Computed values

Formula & Symmetry & Theory & E_form [eV per atom] \\
\hline
Zn8Pd3Sr3 & Immm & r²SCAN & -0.41 \\
Rb3PuF6 & C2 & r2SCAN+U & -3.41 \\